First-principles data

Na2MgZnBi2 (No. 72) by r2SCAN+rVV10 -> electron density of states mass 0.36 m_e, effective density of conduction states at 300 K 5.5e+18 per cm³, distance to the next conduction band 0.25 eV, hole mass 0.30 m_e, hole density of states mass 1.3 m_e, effective density of valence states at 300 K 3.7e+19 per cm³
Ba2Bi2CuMgF14 (C2/c) by r²SCAN -> electron density of states mass 15 m_e, effective density of conduction states at 300 K 1.5e+21 per cm³, distance to the next conduction band of its spin 0.00 eV, distance to the conduction bottom of the other spin 2.84 eV, hole density of states mass 18 m_e, effective density of valence states at 300 K 1.9e+21 per cm³
CdPt3O6 (No. 65) by r²SCAN -> electron density of states mass 4.7 m_e, effective density of conduction states at 300 K 2.5e+20 per cm³, distance to the next conduction band 0.07 eV, hole mass 0.87 m_e, hole density of states mass 6.3 m_e, effective density of valence states at 300 K 4e+20 per cm³
melilite-type Sr2MgGe2O7 by r²SCAN -> electron density of states mass 0.43 m_e, effective density of conduction states at 300 K 7e+18 per cm³, distance to the next conduction band 1.96 eV, hole mass 9.2 m_e, hole density of states mass 19 m_e, effective density of valence states at 300 K 2.1e+21 per cm³
NaTaN2 (R-3m) by r²SCAN -> electron density of states mass 1.7 m_e, effective density of conduction states at 300 K 5.6e+19 per cm³, distance to the next conduction band 2.82 eV, hole mass 0.44 m_e, hole density of states mass 1.5 m_e, effective density of valence states at 300 K 4.8e+19 per cm³
Ag3PtF7 (No. 8) by r²SCAN -> electron density of states mass 0.64 m_e, effective density of conduction states at 300 K 1.3e+19 per cm³, distance to the next conduction band 0.50 eV, hole mass 8.2 m_e, hole density of states mass 17 m_e, effective density of valence states at 300 K 1.7e+21 per cm³
Al3BC3 (No. 185) by r²SCAN -> electron density of states mass 1.4 m_e, effective density of conduction states at 300 K 4.3e+19 per cm³, distance to the next conduction band 0.21 eV, hole mass 1.3 m_e, hole density of states mass 2.8 m_e, effective density of valence states at 300 K 1.2e+20 per cm³
Rb2LiAs (No. 63) by r2SCAN+rVV10 -> electron density of states mass 0.20 m_e, effective density of conduction states at 300 K 2.2e+18 per cm³, distance to the next conduction band 0.75 eV, hole mass 4.6 m_e, hole density of states mass 13 m_e, effective density of valence states at 300 K 1.2e+21 per cm³